{"compound": "Sc3Ru2Cu3Zn4", "space_group": "P4/mmm", "system": "nonmagnetic calculation", "method": "r2SCAN meta-GGA", "shear modulus G [GPa]": 52, "Young's modulus of elasticity [GPa]": 136}
{"compound": "Mg3TiH8", "space_group": "Pm-3m", "method": "r2SCAN meta-GGA", "magnetization M [μB per atom]": 0.0}